Simulation summary

amorphous InGaZnO4 of low density (5.53 g/cm³), O atom (bonded to 1 In, 1 Ga and 1 Zn; to 1 In, 1 Ga and 2 Zn without the defect; 1.90 Å from the defect) at an O vacancy (charge +2; the missing O was bonded to 1 In, 2 Ga and 1 Zn; nearest metals In at 2.4 Å, Ga at 2.5 Å, Zn at 2.5 Å, Ga at 2.7 Å and Ga at 3.3 Å) / DFT (r2SCAN) (remark: not checked against measurements; a learned potential made the glass; without the cell's charged background, about 0.2 eV higher per unit of positive charge; with the core hole its sign may differ) / initial-state ΔBE(O 1s) vs. the O mean in the defect-free film 0.19 eV / O 1s BE shift (initial state only, same atom, defective minus pristine) 0.34 eV
bare W(110) surface, MoOCl4 adsorbed on a full inhibitor layer of trimethoxy(propyl)silane (bound by Si(nPr)(OMe)3 → SiC5H13O2* + CH2O* + ½ H2; 2.0 per nm²), in-plane cell area 1.48 nm² / transition-state theory on r2SCAN+rVV10 (remark: not checked against measurements; each molecule is taken to wait as the bound ion; the adsorbed precursor is ionized, so this holds only at about one per cell; with estimated vibrations) / Arrhenius activation energy for molecular desorption (400 °C) 2.71 eV / log10 of the pre-exponential factor for molecular desorption in s⁻¹ at 400 °C 16.6 / 250 °C rate constant for desorption as the intact molecule, as log10(k/s⁻¹) -9.6 / 400 °C rate constant for desorption as the intact molecule, as log10(k/s⁻¹) -3.7 / 550 °C rate constant for desorption as the intact molecule, as log10(k/s⁻¹) 0.0
a-SiO2 with an OH site density of 4.1 sites/nm², reaction O-[C4H12NSi]* + AlMe2(OiPr) → O-AlMe(OiPr)* + [C4H12NSi]Me (AlMe2(OiPr) = isopropoxodimethylaluminium) at a full inhibitor layer of bis(dimethylamino)dimethylsilane (bound by SiMe2(NMe2)2 + H* → SiC4H12N* + C2H7N; 2.1 per nm²), less one molecule per cell,, in-plane cell area 1.45 nm² / optB88-vdW//r2SCAN+rVV10 (remark: not checked against measurements; one patch of a glass that a learned potential made; the reference layer relaxed to a lower form; the slab has a lower form) / ETS relative to the separated reactants 0.61 eV / surface reaction barrier starting from the adsorbed state 2.30 eV / adsorbed-product state energy with respect to the isolated reactants -1.40 eV / overall energy change of reaction from isolated reactants to isolated products -0.61 eV
gas-phase dissociative electron attachment e⁻ + InH3(NMe3) → InH2(NMe3) + H⁻ / B2GP-PLYP-D3(BJ)//ωB97X-D3(BJ) (remark: not checked against measurements) / thermochemical threshold at 0 K 2.60 eV
bare Rh(111) surface, butanethiol adsorbed, in-plane cell area 0.99 nm² / r2SCAN+rVV10 (remark: r2SCAN+rVV10's magnetism here may be an artefact) / adsorption-induced change in cell dipole moment, positive with the positive end outward 0.65 e Å / work function change upon adsorption -1.19 eV / vibrational zero-point term in the adsorption energy 0.01 eV / harmonic adsorption entropy at 250 °C and 1 bar -189 J/(mol K)
amorphous InGaZnO_x (In/Ga/Zn molar ratio 2/3/1), Ga atom (bonded to 5 O; 3.21 Å from the defect) at an O vacancy holding one H (charge -1; as H on metal; the missing O was bonded to 1 In and 2 Ga; nearest metals Ga at 2.0 Å, In at 2.1 Å, Ga at 2.2 Å, Ga at 2.6 Å and Ga at 3.4 Å) / DFT (r2SCAN) (remark: such values missed their lab check; a learned potential made the glass; it may ionize in a larger cell; metals trap two of the electrons, and in HSE06 such forms are almost never as stable as charge +1) / NQCC C_Q for Ga-71 -18.5 MHz / electric-field-gradient (EFG) asymmetry η 0.22
orthorhombic Li7Ge2 (Cmmm, #65), r²SCAN geometry, c < a < b setting / hybrid DFT (HSE06) / ballistic-limit conductance per cross-sectional area, current crossing the (001) plane 0.217 ×10¹⁵ S/m² / ballistic-limit conductance per cross-sectional area, current crossing the (100) plane 0.131 ×10¹⁵ S/m² / ballistic-limit conductance per cross-sectional area, current crossing the (010) plane 0.0615 ×10¹⁵ S/m² / ballistic-limit conductance per cross-sectional area, current crossing the (110) plane 0.114 ×10¹⁵ S/m² / ballistic-limit conductance per cross-sectional area, current crossing the (101) plane 0.207 ×10¹⁵ S/m² / ballistic-limit conductance per cross-sectional area, current crossing the (011) plane 0.209 ×10¹⁵ S/m²
tetragonal YCuAs2 (P4/nmm, #129), structure optimized with r2SCAN / hybrid DFT (HSE06) / product of bulk resistivity and electron mean free path for current along a, with constant mean free path 14.0 ×10⁻¹⁶ Ω m² / ρ₀λ product along c (constant mean free path approximation) 407 ×10⁻¹⁶ Ω m² / product of bulk resistivity and electron mean free path ρ0λ (constant λ, conductivity averaged over directions) 20.7 ×10⁻¹⁶ Ω m²
Mo(110) surface with a 1/2 ML (2×1) oxygen overlayer in threefold sites, C atom (bonded to H and 2 N; C-N 1.34 Å) of intact adsorbed 1,2,4-triazole, adsorbed at an areal density of 0.89/nm² / RPBE ΔSCF on r2SCAN+rVV10 geometries (remark: not checked against measurements) / core-level C 1s binding-energy shift (relative to C bonded to H and 2 N in gaseous triazole, 1.32 and 1.36 Å from its heavy neighbours, after adding the adsorbate-free surface's work function) -1.38 eV
free-standing (100) slab of polar orthorhombic (Pca21) ZrO2 with 8 cation layers, top and bottom surfaces each with 2 adsorbed H2O per 26 Å² cell, polar direction c / r2SCAN+rVV10 (remark: not checked against measurements; sensitive to the arrangement of H; the k-mesh can miss a band edge) / χ (bulk CBM, two-surface average) 1.92 eV
hydroxylated m-HfO2(-111) with terminal and bridging OH coverages of 2.3 and 2.3 nm⁻², respectively, etch step *Hf + *OH + HF(g) + H2O(g) → *Hf-F + H2O(g) + H2O(g) (HF turning OH into H2O, with H2O as the proton's relay), 1.31 nm² slab cell / HSE06-D3(BJ)//r2SCAN+rVV10 (remark: not checked against measurements) / total binding energy of the two co-adsorbed molecules before reaction (negative if bound) -2.10 eV / ΔEr from isolated reactants to desorbed products -0.17 eV / ΔE_rxn (separated reactants → separated products, most favourable site found) -0.52 eV / reaction energy from the separated reactants to the adsorbed products, before desorption -2.53 eV
Co(CO) on Si-precovered (16.1 nm⁻²), Si-terminated CoSi2(111), slab cell with a surface area of 1.12 nm² / r2SCAN+rVV10//rev-vdW-DF2 (remark: the same calculation in rev-vdW-DF2 missed its lab check on clean surfaces) / formation energy relative to Co(s), CH4(g), H2O(g) and H2(g) 1.60 eV / change in E_ads with respect to the pristine surface (positive = less strongly bound) 0.75 eV
CuF2⁻ (aq), linear complex, total spin 0 / B3LYP-D4/C-PCM with no outer waters / harmonic frequency of the highest-energy normal mode 556 cm-1
amorphous indium gallium oxide with an atomic In:Ga ratio of 1:5, O atom (bonded to 3 Ga; 2.92 Å from the defect) at interstitial H (charge -1; as H on metal; nearest metals Ga at 1.7 Å, In at 2.0 Å, Ga at 3.1 Å, Ga at 3.2 Å and Ga at 3.2 Å) / HSE06 on r2SCAN geometries (remark: such values missed their lab check; a learned potential made the glass; usually not the lowest form at this charge; includes a lasting rearrangement of the glass) / nuclear quadrupole coupling constant C_Q of ¹⁷O 4.91 MHz
reaction Co(EtCp)2(g) + 3 AlH(CH3)2(g) → CoAl(s) + 2 Al(CH3)3(g) + 7/2 CH2CHCCH(g) + 7/2 H2(g) / rev-vdW-DF2 (remark: this method missed its lab check, putting depositions too far uphill) / reaction energy without zero-point or thermal corrections 7.05 eV / reaction Gibbs energy at 200 °C with all gaseous species at partial pressures of 1 bar 2.70 eV / reaction Gibbs energy at 300 °C with all gaseous species at partial pressures of 1 bar 1.92 eV / reaction Gibbs energy at 400 °C with all gaseous species at partial pressures of 1 bar 1.14 eV
beta-SiC, Pd_{Si} defect / hybrid DFT (HSE06) / 300 K emission peak width (FWHM) for capture of a CBM electron by the +1 charge state 0.39 eV
tetragonal Al3Ta (I4/mmm, #139), vacancies created by randomly removing Ta atoms, 6.2 point defects per 100 sites of the D0₂₂ lattice, corresponding to 25% of the tantalum sites / DFT (PBEsol) / N(EF) 0.27 states/(eV atom)
metathesis reaction MoF6 + AlH3 → MoHF5 + AlH2F in the gas phase / transition-state theory with Eckart tunneling on ωB97M-V//ωB97X-D3(BJ) (remark: not checked against measurements; overstated, as the saddle lies below the reactants) / log10 P_rxn (per collision, T = 100 °C, high-pressure limit) -3.0 / log10 P_rxn (per collision, T = 200 °C, high-pressure limit) -3.0 / log10 P_rxn (per collision, T = 300 °C, high-pressure limit) -3.0 / log10 P_rxn (per collision, T = 400 °C, high-pressure limit) -3.0
gas-phase negative ion formation via e⁻ + SbBr2 → SbBr⁻ + Br / CCSD(T)//ωB97X-D3(BJ) (remark: not checked against measurements) / thermochemical threshold at 0 K 0.99 eV
gas-phase reaction Al(CH3CH(CH3)O)(C2H5)2 → Al(C2H5)2 + CH3CH(CH3)O / ωB97M(2)//PBE0-D3(BJ) (remark: not checked against measurements) / heat of reaction, ΔH, at 298 K 495.9 kJ mol⁻¹
vapor-phase elimination of atomic Cl from HfF2Cl to give HfF2 / r2SCAN-D4//ωB97X-D3(BJ) (remark: not checked against measurements; the spin-orbit correction may lower a closed shell slightly too much) / BDE(0 K) 5.37 eV
zinc-blende Si0.5Ge0.5, (H_{i}–B_{Ge}) defect complex, an ordered alloy, charge -1, spin 1/2, about C3v symmetry, nucleus: Si with 4 Ge at 2.39 to 2.41 Å, 3.71 Å from the atom with the most spin, mean of 3 alike / DD-PBE0 on HSE06 geometries (remark: this charge is never the stable one; probably depends on the cell's size; the isotropic part lacks core polarization) / isotropic part of the ²⁹Si hyperfine tensor -30.4 MHz / A_dip(²⁹Si) (A∥ = A_iso + 2A_dip) -1.07 MHz
bare Ru(0001), C atom (bonded to 3 H and Si; one of 3 alike) of intact adsorbed SiMe3(OH), coverage 0.99 per nm² / r2SCAN on r2SCAN+rVV10 geometries / ground-state Bader charge of C -0.78 e / final-state Bader charge of C, including the core-hole charge -1.45 e / adsorbate's uptake of Bader electrons in response to core ionisation (overstates the charge transfer) 0.32 / range of initial-state C 1s core-level shifts among like atoms (max − min) 0.19 eV
β-ZrF4(-111), reaction Zr(Me2amd)* + 3 F* → Zr vacancy + ZrF3(Me2amd)(g) (Me2amd = N,N'-dimethylacetamidinate) at a top Zr atom (originally bonded to 6 F), 1.80 nm² cell / HSE06-D3(BJ)//r2SCAN+rVV10 (remark: not checked against measurements) / E_des of the etch product 2.91 eV
a 4-atom Ag cluster on bare NiAl(110), unreacted with the surface / RPBE (remark: the same calculation in r2SCAN+rVV10 missed its lab check; a larger cell may hold a lower, longer shape) / energy of the heaped or upright form less the flat-lying form 0.20 eV
free-standing Al2O3(010) (θ parent phase, C2/m, thickness of 12 cation layers), bare slab, Miller indices for a 11.8 × 2.9 × 5.6 Å cell / r2SCAN+rVV10 (remark: not checked against measurements) / CN_eff (cation layer 1 from the higher-E_vac side) 3.6 / CN_eff (cation layer 2 from the higher-E_vac side) 4.2 / CN_eff (cation layer 3 from the higher-E_vac side) 4.8 / CN_eff (cation layer 4 from the higher-E_vac side) 4.9 / CN_eff (cation layer 5 from the higher-E_vac side) 4.9 / CN_eff (cation layer 6 from the higher-E_vac side) 4.9
the reaction MoF* + H* → Mo* + HF* on Si-terminated Mo3Si(110) / harmonic transition-state theory on r2SCAN+rVV10//rev-vdW-DF2 (remark: the same calculation in rev-vdW-DF2 missed its lab check on barriers; the saddle is only one stage's, and another may be higher; DFT didn't follow the whole path) / common logarithm of the rate constant of the forward reaction in s⁻¹ per site, at 200 °C and unit coverages -3.3 / common logarithm of the rate constant of the forward reaction in s⁻¹ per site, at 300 °C and unit coverages -0.2 / common logarithm of the rate constant of the forward reaction in s⁻¹ per site, at 400 °C and unit coverages 1.8 / lg(k_rev/s⁻¹) at 300 °C, site-normalised, unit coverages 13.1
rutile SnO2 (P42/mnm), Al on Sn's site, charge +1, spin 1, about C1 symmetry, nucleus: Sn with 6 O at 2.06 to 2.08 Å, 4.67 Å from the atom with the most spin / r2SCAN on HSE06 geometries / Voronoi atomic spin population ρ 0.000 electrons
tetragonal CuAl2 (I4/mcm, #140), unsupported (110) film with a thickness of 0.57 nm, made, 5-layer slab, Al-terminated on both sides, outermost Al–Al interlayer spacing 1.35 Å before relaxation, ordered N adlayer on the top surface at 4.9 atoms/nm² / PBEsol on rescaled r2SCAN geometries / electronic density of states D(EF) per atom of the conducting material 0.579 states/(eV atom)
H-terminated Si(111) with one H per top-layer Si atom, etch step (*Si)GeH2Cl + HF(g) + H2O(g) → *SiH + GeH2ClF(g) + H2O(g) (HF breaking the last Ge-Si back bond, with H2O as the proton's relay), 1.15 nm² slab cell / rev-vdW-DF2//r2SCAN+rVV10 (remark: not checked against measurements) / total binding energy of the two co-adsorbed molecules before reaction (negative if bound) -0.76 eV / ΔEr from isolated reactants to desorbed products -0.01 eV / reaction energy from the separated reactants to the adsorbed products, before desorption -0.47 eV / desorption energy of the two gaseous products together 0.47 eV
InN (P63mc), Mn on In's site at the I1 stacking fault on (0001), charge -1 / DFT (r2SCAN) (remark: the charge may not stay on the guest) / μ(Mn) at the nearest site to the fault plane 4.17 μB / magnetic moment of Mn far from the fault 4.18 μB
Cr-doped monoclinic ZrO2 (P21/c) with Cr on 18.8% of cation sites and charge-compensating vacancies on 4.69% of O sites, fully relaxed Zr26Cr6O61 supercell, one special quasi-random structure / DFT (r2SCAN) (remark: not checked against measurements) / mean optical dielectric constant 4.97